First-principles data

Formula & Space group & Functional & Remark & Direct-transition absorption onset at α = 1 × 10⁴ cm⁻¹ [eV] & Computed offset of the absorption onset above the band gap [eV] & Direct-transition absorption onset at α = 10 × 10⁴ cm⁻¹ [eV] & α_dir(589 nm) [per μm] & Maximum theoretical PV efficiency for a 0.5-micrometer-thick absorber (direct absorption only) [%] \\
\hline
BaSrGdSbO6 & P-1 & r2SCAN shifted to the HSE06 gap & - & 5.88 & 0.25 & 6.18 & 0.00 & 0.0 \\
orthorhombic HNaO7Se2Zn2 & Pnma & r2SCAN shifted to the HSE06 gap & - & 5.91 & 0.22 & 6.10 & 0.00 & 0.0 \\
orthorhombic Cs2Se4TiZn & Fddd & r2SCAN+rVV10 shifted to the HSE06 gap & - & 3.16 & 0.23 & 3.47 & 0.00 & 3.4 \\
monoclinic Be2F8LiNa3 & P2_1/c & r2SCAN shifted to the HSE06 gap & - & 9.84 & 0.27 & 10.28 & 0.00 & 0.0 \\
orthorhombic Br5K2Pr & Pnma & r2SCAN+rVV10 shifted to the HSE06 gap & 4f levels left out & 5.22 & 0.13 & 5.33 & 0.00 & 0.0 \\
orthorhombic C5H9EuN2O8 & C222_1 & r2SCAN+rVV10 shifted to the HSE06 gap & - & 3.60 & 0.04 & 8.23 & 0.00 & 0.9 \\
CsGaGeO4 & P63 & r2SCAN shifted to the HSE06 gap & - & 5.67 & 0.49 & 6.09 & 0.00 & 0.0 \\
PON & I212121 & r2SCAN shifted to the HSE06 gap & - & 7.26 & 0.52 & 7.68 & 0.00 & 0.0 \\
orthorhombic O10P2SrV2 & Fdd2 & r2SCAN+U shifted to the HSE06 gap & - & 3.50 & 0.28 & 5.06 & 0.00 & 1.2 \\
Ba2CaNi3F12 & R-3m & r2SCAN+U shifted to the HSE06 gap & - & 6.46 & 0.25 & 8.33 & 0.00 & 0.0 \\
rhombohedral BaF4Sr & R-3m & r2SCAN shifted to the HSE06 gap & - & 8.79 & 0.09 & 9.55 & 0.00 & 0.0 \\
monoclinic Al2Br8Ti & C2/c & r2SCAN+U+rVV10 shifted to the HSE06 gap & - & 4.28 & 1.30 & 5.72 & 0.00 & 0.2 \\
monoclinic BBaCeS4 & P2_1/m & r2SCAN shifted to the HSE06 gap & - & 3.27 & 0.28 & 5.00 & 0.00 & 1.2 \\
rhombohedral FPSi & R3m & r2SCAN+rVV10 shifted to the HSE06 gap & - & 4.00 & 0.64 & 4.51 & 0.00 & 0.2 \\
rhombohedral Li2O6PuSc & R3 & r2SCAN shifted to the HSE06 gap & - & 3.15 & 0.08 & 3.33 & 0.00 & 3.1 \\
trigonal CoF6KSb & P3 & r2SCAN+U shifted to the HSE06 gap & - & 4.93 & 0.12 & 5.89 & 0.00 & 0.0 \\